CoZrC(10-10) surface [P-62m, No. 189] (20.6 Å thin film) was studied in LDA, where its magnetic moment per atom equals 0.12 Bohr magnetons per atom.

A (110) film of CaNbRh2 (about 9 Å thick (on the ordered crystal's own axes), with Sr for the outermost Ca) was studied in HISS, where its work function Φ equals 3.24 eV.

Within PBEsol, a neutral Hf vacancy in HfZrAsP [P-3m1] (32-atom cell) is found to have a density of states N(E) averaged over approximately E_F ± 0.4 eV of 0.365 states/eV per atom.

Within PET-OMat-S+D3(BJ) (machine-learned potential), a two-dimensional crystal of Zr2Hf3SSe9 [Cm, No. 8] (N = 2 layers) is found to have a cleaving energy of 0.45 J/m².

The (001) facet of marrite (PbAgAsS3) (7.2 Å thin film) was studied in HSE12, where its IP equals 5.74 eV.

Within r2SCAN, W5Ta3 [Im-3m, No. 229] is found to have a density of states N(E) averaged over approximately E_F ± 0.4 eV of 0.540 states/eV per atom.

hexagonal cesium vanadium trichloride(11-20) surface [P63/mmc, No. 194] (10.8 Å thin film) was studied in r2SCAN (remark: not the ground state), where its surface energy equals 0.20 J/m².

Within PBEsol, the (10-10) facet of polonium (Po) [R-3m, No. 166] (6.9 Å thin film) is found to have a surface energy of 0.34 J/m².

Within HSE06, a mercury-for-silver substitution (HgAg) in AgYS2 [P2/m, No. 10] (1 of 8 replaced) (remark: doubtful: it includes the strain energy of another functional's geometry) is found to have an energy of substitution of 1.24 eV.

TiScGe4 [Amm2, No. 38] was studied in PBEsol, where its density of states N(E) averaged over approximately E_F ± 0.2 eV equals 0.326 states/eV per atom, its Hill shear modulus equals 74.87 GPa, its Young's modulus (Voigt–Reuss–Hill average) equals 180.7 GPa, its ν (Hill average) equals 0.207, its isotropic aggregate V_P equals 5.644 km s⁻¹ and its polycrystalline transverse sound velocity equals 3.431 km s⁻¹.

Within r2SCAN, Mo5Ti2Ta [Fmmm, No. 69] is found to have a density of states N(E) averaged over approximately E_F ± 0.4 eV of 0.940 states/eV per atom.

The (001) surface of ScPdSi [Pnma] (11.2 Å film) was studied in r2SCAN, where its average nearest-neighbour interatomic distance equals 2.558 Å, its slab thickness between the outermost nuclei equals 9.803 Å and its shortest interatomic distance d_min equals 2.424 Å.